DFT results

At the SevenNet-0 (machine-learned potential) level, PbSnGe2 (space group Pmc21, no. 26) shows an average volume per atom of 32.0 Å³ per atom.
According to PBEsol+D3(BJ), ZnCd5S3Se3 (space group P3m1, no. 156) has an effective mass of electrons of 0.08 m₀.
According to PBEsol, Ni7Pt2Co2 (space group C2/m, no. 12) has an average volume per atom of 11.3 Å³ per atom.
At the HSE06 level, Ag2MgGeSe4 (space group Ama2, no. 40) shows an optical absorption threshold at 10 per micron of 2.401 eV, a spectral reflectance at 589 nm of 22.08 %, a real part of the complex refractive index at 589 nm of 2.755, a 589 nm extinction coefficient of 0.207, a real part of the complex refractive index at 193 nm of 2.378 and a 193 nm extinction coefficient of 1.484.
According to PBEsol+DMFT, ZnIr4Co (space group P4/mmm, no. 123) (lattice fixed to that of CoPt4Zn) has a highest long-lived on-site d-electron moment in the paramagnetic (PM) phase of 0.747 μB, a largest instantaneous d-shell magnetic moment of 1.626 μB and a quasiparticle mass enhancement of 1.490.
According to LDA, MoVTi2Se8 (space group Pmm2, no. 25) (remark: doubtful: it includes the strain energy of another functional's geometry) has a formation energy per atom of -0.85 eV per atom.
At the r2SCAN level, Nb2CaS6 (space group C2/m, no. 12) (-3% axial strain in the [100] direction) shows an average volume per atom of 24.3 Å³ per atom.
According to PBEsol, Mn2SiGe (space group P21) has a minimum first-shell coordination distance d_min of Ge of 2.330 Å and a first-shell Ge bond distance (max.) of 2.847 Å.
At the HSE06 level, Sc2InGaN4 (space group Amm2) shows a calculated band gap E_g of 2.63 eV.
At the MVS level, FeRe (space group C2/m, no. 12) shows a DOS within ~0.2 eV of E_F of 1.021 states/eV per atom and a mean carrier speed at the Fermi energy of 3.454 10⁵ m/s.
At the EAM (force field) level, CuPtCo4 (space group P-6, no. 174) shows a C44 of 63.44 GPa, a ν_H of 0.356, a longitudinal sound velocity v_l (polycrystalline) of 4.789 km/s, a speed of sound (shear waves, polycrystal) of 2.263 km/s and a θ_D^el of 335.7 K.
At the PET-OMAD-S+D3(BJ) (machine-learned potential) level, AlIn5As2P4 (space group P1, no. 1) (+1% (010) biaxial strain) shows a strain energy E_s of 1.576 meV per atom and an average in-plane normal stress (+ tensile, − compressive) of 1.018 GPa.